tetragonal AlNaGe (P4/nmm, #129) | PBEsol | E<sub>form</sub> -0.20 eV/atom